{"compound": "indium gallium zinc oxide (InGaZnO4)", "system": "knocked-on oxygen atom, layered, ordered Ga/Zn sites, lattice constants b < a < c, 1 Ga + 3 In neighbours, 182 atoms, T = 0 K, PKA direction [-0.93 1 -0.13], 51° from the nearest bond direction, impact parameter 0.7 Å on the O atom 3.3 Å along the path, single run with E_PKA = 20.6 eV", "method": "r2SCAN molecular dynamics", "remark": "may be off, as a trajectory didn't conserve energy well", "In–In distance of closest approach in the simulation cell [Å]": 3.07, "minimum In–O pair separation r_min attained in the simulation box [Å]": 1.62, "minimum In–Zn pair separation r_min attained in the simulation box [Å]": 2.86, "O–O distance of closest approach in the simulation cell [Å]": 1.40, "minimum O–Zn pair separation r_min attained in the simulation box [Å]": 1.42, "Zn–Zn distance of closest approach in the simulation cell [Å]": 2.28}